{"formula": "NiRhRuO6 (nickel rhodium ruthenium oxide)", "sg": "P-31c", "xc": "r²SCAN+U", "bulk modulus [GPa]": 152}